Relaxed structures from a DFT study of these cases:
- an O vacancy with added H near the interface of orthorhombic Hf0.5Zr0.5O2(100) on amorphous SiO2
- an O vacancy near the interface of orthorhombic Hf0.5Zr0.5O2(100) on amorphous SiO2

They can include metastable forms and reference structures, such as a clean host or a free molecule. Learned potentials proposed many of the starting structures, and made any amorphous part.

A periodic cell (HHf25O173Si37Zr25, charge -1), relaxed in r2SCAN:
261
Lattice="11.3069 0 0 0.0483 11.343 0 0 0 25.8547" pbc="T T T"
O 9.679 7.984 0.009
O 11.181 10.262 0.024
O 6.722 1.058 0.143
O 2.873 5.999 0.164
O 4.939 7.638 0.228
O 7.257 8.832 0.246
O 9.3 1.873 0.284
O 0.343 6.78 0.315
O 4.874 4.114 0.394
O 2.438 10.916 0.372
Zr 2.403 1.843 0.957
Zr 9.111 4.12 0.956
Hf 1.091 4.976 0.969
Hf 3.545 9.297 1.074
Zr 11.285 8.604 1.198
Zr 4.637 5.83 1.312
Zr 6.823 10.688 1.274
Hf 10.457 0.606 1.444
Hf 5.908 2.779 1.356
Hf 8.222 7.39 1.404
O 8.788 10.734 1.741
O 4.246 1.593 1.764
O 10.914 3.672 1.824
O 6.594 6.184 1.852
O 1.852 8.438 1.879
O 7.684 3.313 2.431
O 2.022 3.408 2.433
O 5.301 10.077 2.397
O 0.929 1.087 2.46
O 8.894 5.602 2.574
O 9.9 7.925 2.565
O 6.487 1.008 2.72
O 3.188 5.582 2.666
O 4.143 7.905 2.654
O 11.03 10.232 2.679
O 0.688 6.116 2.929
O 5.279 4.025 2.993
O 7.465 8.673 2.952
O 2.994 10.72 3.019
O 9.775 1.603 3.113
Zr 4.588 0.525 3.6
Zr 0.261 2.849 3.634
Zr 2.405 7.333 3.648
Zr 7.063 5.106 3.663
Zr 9.259 9.694 3.725
Hf 7.944 1.806 4.032
Hf 3.422 4.08 4.032
Hf 10.301 6.293 4.036
Hf 5.632 8.564 3.957
Hf 1.25 10.879 3.99
O 3.464 1.977 4.439
O 5.813 6.521 4.446
O 10.318 4.219 4.504
O 1.221 8.81 4.5
O 8.046 11.087 4.551
O 0.502 1.281 5.045
O 5.022 10.329 5.018
O 7.287 3.54 5.068
O 2.744 5.812 5.124
O 9.558 8.091 5.059
O 1.678 3.551 5.234
O 8.47 5.811 5.21
O 3.932 8.073 5.25
O 10.635 10.405 5.247
O 6.097 1.305 5.261
O 4.663 4.229 5.715
O 0.171 6.503 5.715
O 6.949 8.819 5.661
O 2.45 11.086 5.722
O 9.137 1.975 5.771
Zr 6.703 10.882 6.191
Zr 2.353 1.811 6.319
Zr 9.102 4.065 6.325
Zr 4.564 6.344 6.307
Zr 11.323 8.663 6.321
Hf 10.441 0.642 6.631
Hf 8.127 7.411 6.609
Hf 3.566 9.653 6.642
Hf 5.866 2.882 6.696
Hf 1.36 5.135 6.67
O 6.429 6.163 7.066
O 1.913 8.479 7.103
O 4.175 1.708 7.218
O 10.95 3.946 7.151
O 8.596 10.876 7.314
O 0.845 1.189 7.61
O 7.628 3.455 7.746
O 3.148 5.654 7.691
O 9.875 7.953 7.655
O 5.338 10.223 7.656
O 11.106 10.257 7.714
H 8.091 0.28 7.774
O 8.797 5.686 7.838
O 6.624 1.159 7.87
O 2.007 3.401 7.941
O 4.282 7.971 7.861
O 7.424 8.387 8.303
O 9.738 1.735 8.423
O 5.247 3.955 8.43
O 0.752 6.23 8.351
O 3.019 10.772 8.388
Zr 6.95 5.263 8.922
Zr 2.505 7.415 8.895
Zr 4.853 0.545 9.028
Zr 0.181 2.898 8.973
Hf 1.151 10.821 9.133
Hf 10.219 6.467 9.183
Hf 5.676 8.786 9.307
Zr 8.769 9.743 9.252
Hf 7.942 1.999 9.442
Hf 3.437 3.992 9.376
O 1.18 8.761 9.613
O 5.717 6.639 9.692
O 10.302 4.37 9.82
O 3.547 1.939 9.991
O 0.588 1.225 10.107
O 2.74 5.8 10.26
O 9.635 8.14 10.294
O 8.431 6.002 10.409
O 10.626 10.389 10.351
O 7.29 3.76 10.468
O 3.869 8.168 10.509
O 4.866 10.422 10.518
O 6.184 1.51 10.585
O 1.599 3.539 10.633
O 7.249 9.045 10.841
O 0.042 6.564 11.016
O 4.662 4.303 11.071
O 2.14 10.826 11.14
O 9.167 2.259 11.152
Zr 4.475 6.414 11.44
Zr 2.18 1.524 11.504
Zr 9.067 4.323 11.513
Zr 0.19 8.719 11.453
Zr 6.772 11.025 11.585
Hf 9.996 0.438 11.675
Hf 1.259 5.288 11.859
Hf 8.314 7.572 11.869
O 6.427 6.429 12.145
Hf 5.916 3.093 12.151
Hf 3.445 9.584 12.22
O 1.891 8.275 12.266
O 10.887 4.03 12.535
O 0.299 1.52 12.625
O 8.472 11.169 12.6
O 3.036 5.833 12.847
O 3.503 0.983 12.94
O 9.957 8.195 12.922
O 8.815 5.845 13.032
O 11.005 10.364 12.955
O 6.09 1.312 13.108
O 4.645 7.79 13.143
O 5.224 10.389 13.153
O 1.918 3.326 13.285
O 7.459 3.859 13.281
Si 0.311 2.904 13.42
Si 6.136 7.31 13.544
O 7.317 8.363 13.493
O 4.555 3.47 13.619
Si 4.828 0.506 13.776
O 0.82 5.916 13.778
Si 10.388 9.315 14.033
O 2.756 9.928 14.123
Si 7.824 5.207 14.173
Si 2.301 6.179 14.322
Si 3.171 3.564 14.401
O 6.516 6.112 14.621
O 0.361 8.779 14.847
O 11.071 2.724 14.886
Si 1.949 8.997 15.136
O 9.249 9.622 15.149
O 2.892 4.939 15.198
O 2.594 7.501 15.176
O 4.791 0.724 15.405
O 2.869 2.395 15.491
O 8.691 5.02 15.524
O 0.39 0.312 15.976
Si 11.088 1.783 16.195
Si 4.121 1.867 16.36
O 9.568 7.371 16.477
O 9.532 1.59 16.598
O 5.068 3.195 16.552
Si 9.275 8.964 16.641
Si 9.436 5.787 16.748
O 1.877 9.603 16.67
O 10.825 5.01 17.063
Si 0.62 10.507 17.132
O 0.564 2.627 17.334
O 7.515 3.096 17.323
O 10.524 9.693 17.401
O 7.852 9.164 17.455
Si 6.057 3.606 17.761
O 3.698 1.423 17.872
Si 8.711 2.177 17.853
Si 11.1 3.807 18.129
O 8.671 5.592 18.146
O 6.124 5.181 18.168
O 0.934 11.324 18.503
O 8.075 0.947 18.673
O 9.746 3.094 18.713
Si 7.116 8.928 18.91
Si 7.366 5.825 19.03
O 5.584 2.765 19.06
O 5.495 9.063 19.183
Si 4.272 1.863 19.34
O 7.348 7.397 19.332
O 0.679 4.325 19.35
O 1.286 6.903 19.692
O 7.811 9.976 19.93
Si 8.47 0.081 19.974
Si 0.346 10.956 19.961
O 10.097 11.271 20.045
O 4.724 0.541 20.13
O 0.562 9.376 20.09
O 3.311 2.669 20.389
O 7.489 5.067 20.445
Si 1.171 5.438 20.378
O 3.1 8.728 20.4
Si 1.563 8.237 20.576
Si 4.708 8.793 20.6
O 2.639 5.103 20.933
O 1.001 0.445 21.137
O 5.089 4.376 21.212
O 8.024 0.909 21.264
O 5.203 7.44 21.348
Si 3.579 3.911 21.435
Si 4.7 0.165 21.71
Si 6.591 4.621 21.709
O 0.185 5.527 21.665
O 5.076 9.938 21.692
O 1.095 7.936 22.104
O 7.223 3.259 22.278
O 3.275 0.425 22.365
Si 7.257 1.662 22.433
O 5.768 1.048 22.539
Si 1.702 0.658 22.562
O 6.508 5.774 22.847
Si 0.463 6.621 22.838
Si 5.465 7.018 22.897
O 3.385 3.668 23.031
O 1.4 2.14 23.144
O 4.087 6.667 23.648
O 10.409 6.777 23.686
O 6.162 8.222 23.747
O 1.235 10.926 23.671
O 8.104 1.395 23.788
O 1.621 6.193 23.861
Si 2.509 2.853 24.137
Si 2.829 6.936 24.672
O 3.302 1.726 24.961
O 2.66 8.468 25.155
Si 7.924 1.898 25.289
Si 10.192 6.442 25.278
Si 5.87 8.67 25.258
Si 1.133 11.097 25.262
O 1.868 3.586 25.487
O 10.686 4.796 25.529
O 7.434 3.401 25.641
O 5.197 10.096 25.631
O 0.583 1.223 25.781
O 8.638 5.895 25.81

A periodic cell (HHf25O173Si37Zr25, charge -1), relaxed in r2SCAN:
261
Lattice="11.3069 0 0 0.0483 11.343 0 0 0 25.8547" pbc="T T T"
O 9.69 7.997 0.01
O 11.193 10.271 0.023
O 6.73 1.072 0.151
O 2.883 6.012 0.164
O 4.949 7.65 0.228
O 9.308 1.886 0.279
O 0.353 6.791 0.315
O 7.267 8.846 0.252
O 4.877 4.123 0.396
O 2.448 10.927 0.374
Zr 2.419 1.849 0.963
Zr 9.117 4.13 0.954
Hf 1.099 4.986 0.969
Hf 3.56 9.313 1.082
Zr 11.298 8.615 1.197
Zr 4.648 5.842 1.311
Zr 6.835 10.703 1.28
Hf 10.467 0.618 1.44
Hf 5.909 2.788 1.362
Hf 8.232 7.404 1.405
O 8.799 10.746 1.735
O 4.253 1.6 1.774
O 10.922 3.684 1.823
O 6.605 6.194 1.848
O 1.867 8.448 1.876
O 7.69 3.325 2.427
O 2.029 3.416 2.439
O 5.321 10.089 2.409
O 0.942 1.094 2.459
O 8.904 5.615 2.576
O 9.914 7.935 2.563
O 6.485 1.027 2.733
O 3.196 5.592 2.663
O 4.165 7.921 2.659
O 11.04 10.244 2.677
O 0.699 6.128 2.927
O 5.286 4.042 2.994
O 7.484 8.678 2.964
O 3.013 10.724 3.024
O 9.785 1.619 3.105
Zr 4.607 0.516 3.634
Zr 0.267 2.855 3.633
Zr 2.428 7.345 3.638
Zr 7.068 5.122 3.659
Zr 9.271 9.707 3.731
Hf 7.946 1.818 4.027
Hf 3.426 4.088 4.03
Hf 10.312 6.311 4.025
Hf 5.653 8.6 3.979
Hf 1.258 10.89 3.99
O 3.491 1.989 4.453
O 10.335 4.24 4.505
O 5.826 6.539 4.454
O 1.234 8.807 4.493
O 8.071 11.1 4.527
O 0.507 1.289 5.04
O 5.057 10.346 5.045
O 7.292 3.561 5.06
O 2.751 5.826 5.122
O 9.568 8.102 5.06
O 1.685 3.561 5.233
O 8.482 5.825 5.207
O 6.159 1.307 5.309
O 3.938 8.088 5.25
O 10.695 10.4 5.251
O 9.157 2.009 5.748
O 4.668 4.249 5.713
O 0.179 6.529 5.718
O 6.952 8.818 5.69
O 2.466 11.088 5.718
Zr 2.331 1.807 6.313
Zr 9.118 4.08 6.307
Zr 4.573 6.359 6.3
Zr 0.051 8.662 6.301
Zr 6.839 10.915 6.306
Hf 10.375 0.632 6.631
Hf 8.121 7.417 6.595
Hf 3.624 9.675 6.632
Hf 5.853 2.885 6.675
Hf 1.367 5.151 6.663
O 10.967 3.981 7.145
O 6.439 6.172 7.068
O 1.927 8.526 7.111
O 4.152 1.725 7.214
O 8.666 10.833 7.189
O 0.832 1.157 7.616
O 7.631 3.451 7.727
O 3.152 5.66 7.69
O 9.873 7.986 7.661
O 5.371 10.236 7.678
O 8.809 5.688 7.833
O 11.049 10.245 7.782
O 6.56 1.194 7.92
O 2.006 3.401 7.938
O 4.296 7.979 7.857
O 0.75 6.261 8.344
O 7.473 8.386 8.341
O 9.76 1.826 8.378
O 5.249 3.961 8.424
O 3.038 10.793 8.381
Zr 0.184 2.909 8.949
Zr 6.951 5.26 8.912
Zr 2.522 7.425 8.887
Zr 9.02 9.746 8.947
Zr 4.83 0.558 9.02
Hf 1.18 10.825 9.13
Hf 10.208 6.466 9.186
Hf 7.931 1.984 9.318
Hf 5.716 8.784 9.329
Hf 3.445 4.004 9.359
O 1.2 8.764 9.622
O 5.703 6.609 9.684
O 10.324 4.379 9.82
H 8.576 0.171 9.868
O 3.551 1.939 9.993
O 0.547 1.22 10.135
O 2.739 5.793 10.251
O 9.584 8.16 10.269
O 10.683 10.354 10.342
O 7.298 3.716 10.415
O 8.423 5.981 10.408
O 3.87 8.157 10.519
O 4.827 10.437 10.506
O 6.236 1.436 10.602
O 1.605 3.529 10.63
O 11.333 6.568 11.013
O 6.951 8.873 11.016
O 9.165 2.22 11.119
O 4.669 4.271 11.066
O 2.146 10.849 11.14
Zr 4.488 6.395 11.438
Zr 0.158 8.69 11.443
Zr 2.194 1.546 11.507
Zr 9.061 4.287 11.49
Hf 10.117 0.465 11.606
Zr 6.658 10.916 11.654
Hf 1.251 5.279 11.838
Hf 8.262 7.557 11.866
Hf 5.936 3.045 12.122
O 6.416 6.335 12.177
Hf 3.413 9.558 12.201
O 1.866 8.271 12.265
O 8.503 11.036 12.285
O 10.887 4.009 12.517
O 0.315 1.512 12.659
O 3.02 5.826 12.823
O 3.502 0.994 12.947
O 9.924 8.205 12.905
O 10.985 10.383 12.95
O 8.81 5.811 13.009
O 6.096 1.261 13.13
O 4.652 7.742 13.159
O 5.185 10.37 13.17
O 1.929 3.324 13.275
O 7.488 3.799 13.252
Si 0.32 2.915 13.43
O 4.575 3.44 13.603
Si 6.127 7.221 13.578
O 7.325 8.258 13.583
Si 4.804 0.503 13.799
O 0.814 5.888 13.767
Si 10.365 9.321 14.013
O 2.736 9.92 14.108
Si 7.836 5.154 14.155
Si 2.296 6.169 14.304
Si 3.192 3.559 14.385
O 6.502 6.004 14.637
O 0.337 8.776 14.822
O 11.082 2.747 14.896
Si 1.925 8.991 15.12
O 9.232 9.649 15.13
O 2.918 4.94 15.174
O 2.567 7.494 15.161
O 4.768 0.709 15.424
O 2.868 2.4 15.482
O 8.727 4.992 15.497
O 0.384 0.329 15.975
Si 11.091 1.801 16.203
Si 4.106 1.871 16.37
O 9.547 7.379 16.44
O 5.064 3.19 16.548
O 9.532 1.613 16.599
Si 9.256 8.973 16.617
Si 9.435 5.793 16.722
O 1.853 9.601 16.652
O 10.83 5.037 17.069
Si 0.605 10.512 17.122
O 0.565 2.646 17.342
O 7.509 3.107 17.322
O 7.836 9.174 17.434
O 10.507 9.698 17.381
Si 6.049 3.613 17.757
O 3.677 1.437 17.881
Si 8.711 2.199 17.856
Si 11.102 3.832 18.132
O 8.651 5.603 18.11
O 6.108 5.189 18.161
O 0.925 11.325 18.494
O 8.082 0.967 18.678
O 9.744 3.122 18.712
Si 7.112 8.94 18.896
Si 7.357 5.836 19.01
O 5.577 2.772 19.056
O 5.495 9.079 19.181
Si 4.265 1.874 19.345
O 7.343 7.407 19.313
O 0.684 4.344 19.353
O 1.304 6.919 19.695
O 7.82 9.984 19.911
Si 8.474 0.09 19.973
Si 0.349 10.965 19.96
O 10.101 11.283 20.048
O 4.721 0.549 20.127
O 0.566 9.386 20.087
O 3.311 2.679 20.399
O 7.49 5.08 20.426
Si 1.182 5.454 20.382
O 3.107 8.754 20.41
Si 1.572 8.254 20.581
Si 4.717 8.812 20.604
O 2.649 5.116 20.936
O 1.01 0.454 21.132
O 5.098 4.381 21.214
O 8.02 0.904 21.268
O 5.211 7.458 21.349
Si 3.586 3.922 21.443
Si 4.706 0.18 21.71
Si 6.603 4.635 21.699
O 0.195 5.545 21.666
O 5.098 9.956 21.692
O 1.101 7.955 22.107
O 7.245 3.274 22.262
O 3.279 0.427 22.365
Si 7.261 1.678 22.43
O 5.765 1.08 22.532
Si 1.708 0.668 22.561
O 6.522 5.788 22.836
Si 0.473 6.637 22.841
Si 5.477 7.032 22.897
O 3.394 3.681 23.038
O 1.411 2.151 23.141
O 4.101 6.677 23.649
O 10.418 6.791 23.688
O 1.24 10.938 23.67
O 8.101 1.408 23.788
O 6.174 8.234 23.75
O 1.634 6.21 23.86
Si 2.517 2.862 24.141
Si 2.842 6.951 24.673
O 3.311 1.734 24.961
O 2.675 8.483 25.155
Si 7.929 1.913 25.29
Si 10.201 6.454 25.279
Si 5.881 8.683 25.262
Si 1.144 11.108 25.262
O 1.878 3.595 25.49
O 10.695 4.808 25.527
O 7.44 3.416 25.639
O 5.209 10.11 25.637
O 0.593 1.234 25.78
O 8.648 5.908 25.811

A periodic cell (HHf25O173Si37Zr25, charge +3), relaxed in HSE06:
261
Lattice="11.3069 0 0 0.0483 11.343 0 0 0 25.8547" pbc="T T T"
O 9.684 7.948 0.011
O 2.873 5.981 0.14
O 11.204 10.235 0.056
O 6.749 1.026 0.181
O 4.956 7.626 0.211
O 9.311 1.848 0.308
O 0.336 6.739 0.318
O 7.266 8.812 0.266
O 4.882 4.079 0.446
O 2.455 10.894 0.39
Zr 2.435 1.795 0.939
Zr 9.129 4.079 0.939
Hf 1.089 4.929 0.92
Hf 3.551 9.239 1.01
Zr 11.291 8.557 1.176
Zr 4.641 5.822 1.253
Zr 6.832 10.655 1.279
Hf 10.469 0.559 1.437
Hf 5.927 2.734 1.371
Hf 8.227 7.351 1.386
O 4.253 1.566 1.82
O 8.792 10.698 1.781
O 10.921 3.674 1.86
O 6.582 6.151 1.875
O 1.855 8.427 1.898
O 5.338 10.071 2.449
O 0.931 1.045 2.484
O 7.702 3.287 2.452
O 2.032 3.356 2.465
O 9.91 7.886 2.549
O 8.895 5.562 2.579
O 4.169 7.886 2.635
O 3.246 5.549 2.661
O 11.034 10.182 2.701
O 6.511 0.977 2.752
O 0.727 6.106 2.941
O 7.49 8.634 2.977
O 9.803 1.582 3.131
O 5.31 3.949 3.059
O 3.021 10.714 3.1
Zr 4.611 0.479 3.61
Zr 0.272 2.787 3.606
Zr 7.054 5.059 3.621
Zr 2.431 7.288 3.573
Zr 9.262 9.641 3.697
Hf 5.642 8.558 3.95
Hf 7.962 1.775 4.013
Hf 3.429 4.019 3.995
Hf 10.316 6.246 3.98
Hf 1.252 10.841 3.985
O 3.502 1.925 4.522
O 10.363 4.185 4.547
O 5.845 6.501 4.492
O 1.254 8.744 4.516
O 8.129 11.065 4.597
O 9.585 8.023 5.033
O 0.509 1.227 5.077
O 7.313 3.506 5.087
O 2.756 5.769 5.115
O 5.065 10.312 5.088
O 8.474 5.749 5.176
O 3.941 8.047 5.246
O 6.164 1.26 5.307
O 1.687 3.492 5.252
O 10.681 10.318 5.285
O 4.654 4.204 5.737
O 0.182 6.463 5.729
O 6.975 8.8 5.668
O 9.165 1.96 5.809
O 2.439 11.024 5.781
Zr 9.129 4.031 6.25
Zr 4.565 6.29 6.229
Zr 0.096 8.566 6.223
Zr 6.858 10.871 6.245
Zr 2.33 1.738 6.284
Hf 8.095 7.33 6.492
Hf 10.361 0.547 6.621
Hf 5.853 2.832 6.639
Hf 1.385 5.074 6.624
Hf 3.657 9.633 6.602
O 6.414 6.119 7.085
O 1.941 8.511 7.142
O 10.952 3.928 7.223
O 4.145 1.661 7.269
O 8.606 10.801 7.355
O 9.873 7.89 7.603
O 0.81 1.088 7.653
O 7.63 3.426 7.748
O 3.155 5.62 7.704
O 8.789 5.625 7.791
O 4.301 7.938 7.831
O 11.037 10.13 7.806
O 5.457 10.192 7.75
O 6.534 1.183 7.901
O 2.017 3.329 7.961
O 7.487 8.338 8.249
O 0.784 6.221 8.332
O 3.09 10.766 8.426
O 9.757 1.649 8.485
O 5.268 3.926 8.454
Zr 2.502 7.396 8.845
Zr 9.192 9.462 8.782
Zr 0.194 2.82 8.932
Zr 6.932 5.204 8.861
Zr 4.838 0.537 8.973
Hf 10.254 6.259 9.111
Hf 1.213 10.787 9.107
Hf 5.684 8.644 9.23
Hf 7.937 2.015 9.27
Hf 3.45 4.007 9.331
O 1.172 8.775 9.637
O 5.727 6.613 9.681
O 10.284 4.26 9.832
O 3.74 1.926 10.077
O 0.554 1.146 10.189
O 9.71 7.977 10.156
O 6.731 0.773 10.325
O 2.741 5.778 10.263
O 10.429 10.38 10.334
O 8.403 5.885 10.359
O 3.836 8.132 10.441
O 7.252 3.6 10.506
O 7.475 9.258 10.543
O 5.047 10.284 10.497
O 1.651 3.47 10.618
O 0.059 6.489 10.991
O 9.203 2.127 11.123
O 4.675 4.359 11.108
O 2.22 10.868 11.107
Zr 4.421 6.438 11.425
Zr 0.136 8.604 11.392
Zr 2.247 1.562 11.48
Zr 9.054 4.237 11.495
Hf 8.304 7.575 11.639
Hf 10.29 0.516 11.678
Zr 6.627 10.713 11.816
Hf 1.292 5.254 11.879
O 6.418 6.61 12.079
O 1.825 8.253 12.231
Hf 5.864 3.295 12.341
Hf 3.327 9.549 12.275
O 10.882 3.988 12.498
O 8.504 11.324 12.622
O 0.433 1.531 12.692
O 9.836 8.249 12.807
O 5.974 1.362 12.905
O 3.052 5.882 12.875
O 8.835 5.915 12.894
O 3.405 1.127 13.016
O 7.147 8.789 13.041
O 10.959 10.36 12.951
O 4.604 7.912 13.075
O 5.091 10.499 13.219
O 1.907 3.432 13.341
O 7.383 4.07 13.363
Si 6.143 7.58 13.405
Si 0.33 2.943 13.466
H 8.554 11.047 13.55
O 4.524 3.568 13.739
O 0.811 5.946 13.737
Si 4.743 0.664 13.785
Si 10.348 9.265 13.999
O 2.618 9.953 14.089
Si 7.894 5.448 14.152
Si 2.267 6.228 14.339
Si 3.117 3.636 14.516
O 6.721 6.559 14.538
O 0.299 8.693 14.777
O 10.979 2.745 14.864
O 2.576 7.564 15.149
Si 1.856 9.017 15.149
O 9.167 9.621 15.056
O 2.829 5.02 15.261
O 4.828 0.873 15.383
O 2.842 2.436 15.548
O 8.719 5.184 15.484
O 0.342 0.383 15.96
Si 11.022 1.84 16.212
Si 4.118 1.948 16.422
O 9.549 7.466 16.479
O 9.47 1.643 16.593
O 5.023 3.292 16.581
Si 9.19 9.037 16.629
O 1.757 9.643 16.641
Si 9.436 5.886 16.78
O 10.817 5.101 17.067
Si 0.543 10.594 17.136
O 0.523 2.709 17.292
O 7.476 3.155 17.309
O 10.425 9.814 17.325
O 7.761 9.226 17.398
Si 6.035 3.678 17.792
O 3.719 1.437 17.896
Si 8.674 2.25 17.866
Si 11.082 3.882 18.126
O 8.635 5.652 18.133
O 6.103 5.249 18.179
O 0.823 0.04 18.5
O 8.071 1.024 18.698
O 9.723 3.177 18.684
Si 7.061 8.983 18.892
Si 7.344 5.89 19.045
O 5.571 2.814 19.067
O 5.448 9.089 19.174
O 0.69 4.351 19.333
O 7.345 7.464 19.306
Si 4.284 1.89 19.375
O 1.301 6.911 19.687
O 7.775 10.035 19.877
Si 8.455 0.122 19.979
O 0.559 9.381 20.016
Si 0.319 10.96 19.968
O 10.075 11.271 20.057
O 4.751 0.575 20.151
O 3.307 2.683 20.404
O 7.466 5.117 20.446
Si 1.178 5.452 20.376
O 3.077 8.749 20.429
Si 1.542 8.252 20.562
Si 4.683 8.814 20.605
O 2.632 5.108 20.953
O 0.993 0.407 21.155
O 5.086 4.378 21.249
O 8.02 0.923 21.282
O 5.195 7.462 21.342
Si 3.574 3.921 21.45
O 0.174 5.537 21.647
Si 4.712 0.179 21.725
Si 6.593 4.639 21.718
O 5.074 9.952 21.692
O 1.031 7.965 22.082
O 7.237 3.28 22.28
O 3.28 0.432 22.375
Si 7.255 1.684 22.44
Si 1.706 0.625 22.568
O 5.771 1.063 22.563
Si 0.435 6.635 22.808
O 6.508 5.793 22.853
Si 5.47 7.036 22.878
O 3.364 3.658 23.045
O 1.395 2.091 23.182
O 4.095 6.69 23.647
O 10.392 6.745 23.686
O 6.172 8.236 23.739
O 1.26 10.888 23.688
O 8.101 1.403 23.799
O 1.601 6.224 23.839
Si 2.513 2.818 24.132
Si 2.824 6.921 24.639
O 3.321 1.716 24.987
O 2.656 8.443 25.175
Si 5.896 8.66 25.245
Si 7.936 1.871 25.299
Si 10.19 6.407 25.264
Si 1.151 11.068 25.266
O 1.874 3.539 25.503
O 10.684 4.756 25.531
O 7.442 3.366 25.685
O 5.22 10.075 25.67
O 0.602 1.185 25.814
O 8.65 5.856 25.83
